Calculated properties

| formula | symmetry | method | enthalpy of formation [eV atom⁻¹] |
|---|---|---|---|
| zirconium vanadium carbide (ZrV3C4) | Pm-3m, No. 221 | DFT-LDA | -0.45 |